DFT results

Zr5Sn3Se(10-11) slab (P63/mcm)
functional: DFT-r2SCAN
WF: 3.78 eV

TiMn2 (P63/mmc), (10-11) surface
functional: DFT-r2SCAN
WF: 3.60 eV

A15 Ti3Ir(100) slab
functional: DFT-r2SCAN
WF: 3.83 eV

molybdenum mononitride(10-11) slab (P63/mmc)
functional: DFT-r2SCAN
WF: 4.55 eV
expt.: MoN (phase not stated): work function = 5.33 eV (capacitor top electrode material)

Co3Sn5Si(010) slab (C2/m)
functional: DFT-r2SCAN
WF: 4.52 eV

MgTiGa2 (P4/mmm), (103) surface
functional: DFT-r2SCAN
WF: 4.30 eV

NiAs-type manganese monoantimonide(11-24) slab
functional: DFT-r2SCAN
WF: 4.37 eV

HfVSi(111) slab (P4/nmm)
functional: DFT-r2SCAN
WF: 4.42 eV